Calculated properties

compound & space group & system & functional & result \\
\hline
wurtzite aluminum nitride & #186 & Ir_Al, defect charge -1, electron spin 3/2, point symmetry close to C_3v & DD-PBE0 on HSE06 geometries & total spin population on the Al atoms 0.23 electrons; total spin population on the Ir atoms 1.94 electrons; total spin population on the N atoms 0.82 electrons \\
sapphire (aluminum oxide) & - & Au_Al, q = -1, S = 1/2, approximately C1 symmetry & DD-PBE0 on HSE06 geometries & total spin population on the Al atoms 0.00 electrons; total spin population on the Au atoms 0.59 electrons; total spin population on the O atoms 0.41 electrons \\